Calculated properties

When ScRu (Pm-3m) is measured, the melting point is 2473 K (B2). PBEsol gives B2 ScRu a density of states N(E) averaged over approximately E_F ± 0.2 eV of 0.931 states/eV per atom, an average Fermi velocity of 5.129 10⁵ m/s and a melting temperature of 1867 K. PBE gives beta-AlNi a density of states N(E) averaged over approximately E_F ± 0.2 eV of 0.425 states/eV per atom and an average Fermi velocity of 7.260 10⁵ m/s. PBE gives Heusler LiAg2In (Fm-3m) a density of states N(E) averaged over approximately E_F ± 0.2 eV of 0.285 states/eV per atom and an average Fermi velocity of 12.24 10⁵ m/s. SCAN predicts that cubic GdB6 (Pm-3m) (at p = 2.5 GPa) (remark: doubtful) has a density of states N(E) averaged over approximately E_F ± 0.2 eV of 0.149 states/eV per atom and a spin polarisation near the Fermi level of -25.87 %. MS2 predicts that bcc In (+1% uniaxial strain parallel to [111]) has a density of states N(E) averaged over approximately E_F ± 0.2 eV of 0.448 states/eV per atom, an average Fermi velocity of 15.76 10⁵ m/s, a strain-induced change in total energy of 0.397 meV atom⁻¹ and a uniaxial stress σ (positive in tension) of 0.383 GPa. r²SCAN gives tetragonal SrLaCuO4 (I4mm) (+1.5% (001) biaxial strain) a density of states N(E) averaged over approximately E_F ± 0.2 eV of 0.236 states/eV per atom, a strain-induced change in total energy of 3.432 meV atom⁻¹ and a mean in-plane stress σ_∥ (positive = tensile) of 2.996 GPa. LDA gives rhombohedral MgRhP2 (R3m) a density of states N(E) averaged over approximately E_F ± 0.2 eV of 0.537 states/eV per atom and an average Fermi velocity of 4.931 10⁵ m/s. LDA gives hexagonal TaB2 a density of states N(E) averaged over approximately E_F ± 0.2 eV of 0.324 states/eV per atom and an average Fermi velocity of 9.054 10⁵ m/s. r²SCAN predicts that orthorhombic PtNiSi2 (Pmc21) (at p = 5 GPa) has a density of states N(E) averaged over approximately E_F ± 0.2 eV of 0.211 states/eV per atom. PBE gives WMoGeSi3 (Amm2) (-1.5% uniaxial strain along [001]) (remark: doubtful) a density of states N(E) averaged over approximately E_F ± 0.2 eV of 0.097 states/eV per atom. PBEsol predicts that trigonal Ga3Sb2As (P3m1) (-0.75% (0001) biaxial strain) has a density of states N(E) averaged over approximately E_F ± 0.2 eV of 0.028 states/eV per atom, a strain-induced change in total energy of 1.316 meV atom⁻¹ and a mean in-plane stress σ_∥ (positive = tensile) of -0.972 GPa. LDA predicts that an isolated sheet of TaNbMo2Se8 (+1.5% in-plane uniaxial strain perpendicular to the shortest lattice vector) has a density of states N(E) averaged over approximately E_F ± 0.2 eV of 0.607 states/eV per atom. SCAN gives hexagonal ReC2 (P63/mmc) a density of states N(E) averaged over approximately E_F ± 0.2 eV of 0.372 states/eV per atom. PBE predicts that orthorhombic VReIrPt (Pmm2) (-3% (001) biaxial strain) has a density of states N(E) averaged over approximately E_F ± 0.2 eV of 0.578 states/eV per atom, an average Fermi velocity of 4.360 10⁵ m/s, a strain-induced change in total energy of 57.78 meV atom⁻¹ and a mean in-plane stress σ_∥ (positive = tensile) of -22.28 GPa. PBEsol gives monoclinic MnFePt2Ni4 (C2/m) (+1.5% uniaxial strain parallel to [001]) a density of states N(E) averaged over approximately E_F ± 0.2 eV of 0.737 states/eV per atom, a spin polarisation near the Fermi level of -39.57 % and a largest local magnetic moment (spin contribution) of 3.409 Bohr magnetons. r²SCAN gives SnC6 (P6/mmm) a density of states N(E) averaged over approximately E_F ± 0.2 eV of 0.236 states/eV per atom.